Simulation summary

Calculations on Eu10MgCd (I4/mmm) with DFT-PBEsol yield an elastic tensor component C13 of 15.79 GPa, an elastic tensor component C33 of 25.69 GPa, an elastic tensor component C44 of 22.81 GPa, a maximum atom-resolved spin moment of 7.373 μB, a Poisson's ratio (Voigt–Reuss–Hill average) of 0.208 and an aggregate compressional wave velocity VP of 2.416 km s⁻¹.
With DFT-PBEsol, we obtain for Mg2Cd2S3Se (R3m) an elastic tensor component C13 of 39.33 GPa, an elastic tensor component C33 of 90.01 GPa, an elastic tensor component C44 of 14.41 GPa, a Poisson's ratio (Voigt–Reuss–Hill average) of 0.363, an aggregate compressional wave velocity VP of 4.562 km s⁻¹ and a transverse acoustic velocity vT in polycrystalline form of 2.112 km s⁻¹.